Relaxed structures from a DFT study of atomic H adsorbed on Ru/Si-terminated CsCl-type RuSi(110) precovered with 10.3 H per nm²

They can include metastable forms and reference structures, such as a clean host or a free molecule. Learned potentials proposed many of the starting structures, and made any amorphous part.

A slab (H11Ru32Si32), relaxed in rev-vdW-DF2 with the first 32 atoms held:
75
Lattice="10.1525 0 0 -3.3842 9.5719 0 0 0 20" pbc="T T F"
Ru 0.846 1.196 6
Si 3.384 1.196 6
Ru 5.922 1.196 6
Si 8.46 1.196 6
Si 0 3.59 6
Ru 2.538 3.59 6
Si 5.076 3.59 6
Ru 7.614 3.59 6
Ru -0.846 5.982 6
Si 1.692 5.982 6
Ru 4.23 5.982 6
Si 6.768 5.982 6
Si -1.692 8.375 6
Ru 0.846 8.375 6
Si 3.384 8.375 6
Ru 5.922 8.375 6
Si 0 0 8.072
Ru 2.538 0 8.072
Si 5.076 0 8.072
Ru 7.614 0 8.072
Ru -0.846 2.393 8.072
Si 1.692 2.393 8.072
Ru 4.23 2.393 8.072
Si 6.768 2.393 8.072
Si -1.692 4.786 8.072
Ru 0.846 4.786 8.072
Si 3.384 4.786 8.072
Ru 5.922 4.786 8.072
Ru -2.538 7.179 8.072
Si 0 7.179 8.072
Ru 2.538 7.179 8.072
Si 5.076 7.179 8.072
Ru 0.844 1.198 10.11
Ru 5.911 1.204 10.128
Ru 7.616 3.588 10.109
Ru 4.228 5.984 10.11
Ru 0.847 8.374 10.109
Ru 5.931 8.369 10.129
Si 3.4 1.202 10.192
Si 8.466 1.204 10.175
Si 0.009 3.603 10.201
Ru 2.54 3.588 10.163
Si 5.076 3.573 10.193
Ru -0.848 5.983 10.163
Si 1.683 5.969 10.201
Si 6.769 5.999 10.192
Si -1.708 8.37 10.192
Si 3.379 8.368 10.175
Ru 2.538 0 12.177
Ru 7.614 0 12.162
Ru -0.846 2.394 12.185
Si 1.661 2.355 12.224
Si 8.434 4.742 12.224
Si 3.41 4.829 12.225
Ru 5.922 4.786 12.177
Si 0.032 7.218 12.225
Ru 2.537 7.178 12.185
Si -0.002 0.017 12.257
Ru 4.236 2.389 12.266
Si 6.786 2.398 12.257
Ru 0.846 4.785 12.271
Si 5.059 7.176 12.257
Ru 7.609 7.183 12.266
Si 1.693 9.554 12.256
H 4.982 1.861 13.626
H 3.499 2.909 13.626
H 1.592 4.257 13.626
H 0.094 5.317 13.621
H -1.803 6.66 13.622
H 6.867 7.708 13.629
H 7.591 0.016 13.795
H 9.29 2.4 13.82
H 5.926 4.785 13.812
H 2.526 7.194 13.82
H -0.843 9.57 13.812

A slab (H11Ru32Si32), relaxed in rev-vdW-DF2 with the first 32 atoms held:
75
Lattice="10.1525 0 0 -3.3842 9.5719 0 0 0 20" pbc="T T F"
Ru 0.846 1.196 6
Si 3.384 1.196 6
Ru 5.922 1.196 6
Si 8.46 1.196 6
Si 0 3.59 6
Ru 2.538 3.59 6
Si 5.076 3.59 6
Ru 7.614 3.59 6
Ru -0.846 5.982 6
Si 1.692 5.982 6
Ru 4.23 5.982 6
Si 6.768 5.982 6
Si -1.692 8.375 6
Ru 0.846 8.375 6
Si 3.384 8.375 6
Ru 5.922 8.375 6
Si 0 0 8.072
Ru 2.538 0 8.072
Si 5.076 0 8.072
Ru 7.614 0 8.072
Ru -0.846 2.393 8.072
Si 1.692 2.393 8.072
Ru 4.23 2.393 8.072
Si 6.768 2.393 8.072
Si -1.692 4.786 8.072
Ru 0.846 4.786 8.072
Si 3.384 4.786 8.072
Ru 5.922 4.786 8.072
Ru -2.538 7.179 8.072
Si 0 7.179 8.072
Ru 2.538 7.179 8.072
Si 5.076 7.179 8.072
Ru 0.847 1.195 10.109
Ru 5.934 1.188 10.13
Ru 2.527 3.597 10.13
Ru 7.613 3.591 10.109
Ru 4.232 5.982 10.109
Ru 0.844 8.376 10.109
Si 3.379 1.189 10.179
Si 8.445 1.189 10.192
Si 0.015 3.597 10.193
Si 5.081 3.597 10.179
Ru -0.849 5.984 10.159
Si 1.69 5.965 10.193
Si 6.777 5.995 10.197
Si -1.701 8.363 10.197
Si 3.386 8.392 10.192
Ru 5.926 8.373 10.16
Si 0.029 0.046 12.222
Ru -0.847 2.393 12.173
Ru 4.231 2.393 12.166
Si 8.432 4.741 12.222
Ru 5.927 4.794 12.187
Si 5.043 7.136 12.222
Si 0.033 7.221 12.222
Ru 2.537 7.179 12.173
Ru -0.852 9.564 12.187
Ru 7.611 0.002 12.271
Si 1.694 2.373 12.253
Si 6.766 2.412 12.253
Ru 0.85 4.783 12.271
Si 3.403 4.79 12.253
Ru -2.536 7.178 12.258
Si 1.673 9.568 12.253
H 6.859 0.532 13.626
H 1.599 4.253 13.628
H 0.106 5.309 13.63
H 4.969 9.05 13.631
H 4.234 2.39 13.8
H 9.303 2.395 13.809
H 5.938 4.796 13.825
H 2.535 7.182 13.809
H -0.85 9.554 13.825
H -2.176 6.923 13.97
H 7.256 7.433 13.97

A slab (H11Ru32Si32), relaxed in rev-vdW-DF2 with the first 32 atoms held:
75
Lattice="10.1525 0 0 -3.3842 9.5719 0 0 0 20" pbc="T T F"
Ru 0.846 1.196 6
Si 3.384 1.196 6
Ru 5.922 1.196 6
Si 8.46 1.196 6
Si 0 3.59 6
Ru 2.538 3.59 6
Si 5.076 3.59 6
Ru 7.614 3.59 6
Ru -0.846 5.982 6
Si 1.692 5.982 6
Ru 4.23 5.982 6
Si 6.768 5.982 6
Si -1.692 8.375 6
Ru 0.846 8.375 6
Si 3.384 8.375 6
Ru 5.922 8.375 6
Si 0 0 8.072
Ru 2.538 0 8.072
Si 5.076 0 8.072
Ru 7.614 0 8.072
Ru -0.846 2.393 8.072
Si 1.692 2.393 8.072
Ru 4.23 2.393 8.072
Si 6.768 2.393 8.072
Si -1.692 4.786 8.072
Ru 0.846 4.786 8.072
Si 3.384 4.786 8.072
Ru 5.922 4.786 8.072
Ru -2.538 7.179 8.072
Si 0 7.179 8.072
Ru 2.538 7.179 8.072
Si 5.076 7.179 8.072
Ru 0.848 1.194 10.104
Ru 5.94 1.185 10.139
Ru 2.539 3.59 10.107
Ru 7.601 3.6 10.135
Ru -0.846 5.982 10.105
Ru 0.857 8.366 10.133
Ru 5.914 8.383 10.139
Si 3.367 1.214 10.178
Si 8.459 1.172 10.194
Si 0.011 3.581 10.167
Si 5.083 3.604 10.2
Si 1.696 6.001 10.192
Ru 4.228 5.982 10.171
Si 6.771 5.96 10.199
Si -1.693 8.376 10.177
Si 3.38 8.378 10.21
Si 5.059 0.009 12.21
Ru -0.847 2.396 12.166
Ru 4.233 2.39 12.178
Si 6.772 2.4 12.212
Si 3.349 4.728 12.23
Ru 0.843 4.785 12.172
Ru -2.532 7.179 12.18
Si 5.105 7.193 12.196
Ru -0.839 9.57 12.174
Si 0.034 0.03 12.261
Si 1.694 2.385 12.319
Si -1.674 4.809 12.254
Ru 5.927 4.786 12.278
Si -0.028 7.157 12.255
Ru 2.527 7.186 12.269
Ru 4.23 9.563 12.277
H 6.84 0.533 13.615
H 6.701 4.252 13.621
H 5.187 5.292 13.642
H 3.273 6.654 13.622
H 1.758 7.705 13.62
H 4.976 9.058 13.644
H 4.444 2.228 13.792
H 9.143 2.523 13.788
H 0.786 4.818 13.805
H 7.555 7.239 13.812
H -0.63 9.426 13.788

A slab (H11Ru32Si32), relaxed in rev-vdW-DF2 with the first 32 atoms held:
75
Lattice="10.1525 0 0 -3.3842 9.5719 0 0 0 20" pbc="T T F"
Ru 0.846 1.196 6
Si 3.384 1.196 6
Ru 5.922 1.196 6
Si 8.46 1.196 6
Si 0 3.59 6
Ru 2.538 3.59 6
Si 5.076 3.59 6
Ru 7.614 3.59 6
Ru -0.846 5.982 6
Si 1.692 5.982 6
Ru 4.23 5.982 6
Si 6.768 5.982 6
Si -1.692 8.375 6
Ru 0.846 8.375 6
Si 3.384 8.375 6
Ru 5.922 8.375 6
Si 0 0 8.072
Ru 2.538 0 8.072
Si 5.076 0 8.072
Ru 7.614 0 8.072
Ru -0.846 2.393 8.072
Si 1.692 2.393 8.072
Ru 4.23 2.393 8.072
Si 6.768 2.393 8.072
Si -1.692 4.786 8.072
Ru 0.846 4.786 8.072
Si 3.384 4.786 8.072
Ru 5.922 4.786 8.072
Ru -2.538 7.179 8.072
Si 0 7.179 8.072
Ru 2.538 7.179 8.072
Si 5.076 7.179 8.072
Ru 0.834 1.199 10.131
Ru 5.922 1.196 10.112
Ru 2.533 3.588 10.109
Ru 7.6 3.598 10.139
Ru -0.848 5.981 10.106
Ru 0.867 8.36 10.131
Ru 5.912 8.39 10.14
Si 3.374 1.21 10.174
Si 8.456 1.193 10.182
Si 0.009 3.571 10.173
Si 5.078 3.607 10.191
Si 1.697 5.992 10.193
Ru 4.233 5.987 10.168
Si 6.762 5.967 10.198
Si -1.678 8.362 10.164
Si 3.377 8.367 10.196
Si 5.083 0.022 12.236
Ru 7.567 0.017 12.228
Ru 4.225 2.397 12.173
Si 6.718 2.396 12.206
Ru 9.271 2.407 12.22
Si 3.355 4.742 12.225
Si -1.669 4.804 12.237
Ru 0.836 4.776 12.175
Ru -2.523 7.16 12.187
Si -0.015 7.151 12.244
Si 5.104 7.217 12.237
Si -3.267 9.522 12.187
Ru -0.809 9.563 12.172
Si 1.685 2.373 12.319
Ru 5.924 4.787 12.268
Ru 2.537 7.169 12.272
H 9.039 0.812 13.156
H 6.689 4.234 13.607
H 5.196 5.313 13.633
H 1.736 7.709 13.598
H 8.878 2.841 13.747
H 3.232 6.659 13.655
H 7.109 0.195 13.789
H 4.406 2.264 13.794
H 0.678 4.891 13.8
H -2.414 7.073 13.816
H -0.545 9.404 13.777
